Simulation summary

Lu2Rh2O7 (space group Fd-3m) / r2SCAN / magnetic moment on the rhodium atom: 0.55 μ_B
LaCoRuB2 (space group I-4m2) / r2SCAN / position of the reflectivity dip: 450 nm / R_min at the reflectivity dip: 37 %
C7H9CoNO7 (space group P-1) / r2SCAN+U+rVV10 / Co quadrupolar coupling magnitude: 105 MHz / highest pure quadrupole resonance frequency of cobalt: 20.2 MHz
Li2In2SiSe6 (space group Cc) / r2SCAN+rVV10 / ratio of bulk modulus to shear modulus: 1.69 / longitudinal wave velocity: 3.37 km s⁻¹ / transverse wave speed c_T: 1.94 km s⁻¹ / average sound velocity: 2.15 km s⁻¹ / Debye temperature: 219 K / minimal lattice thermal conductivity (k_min): 0.47 W m⁻¹ K⁻¹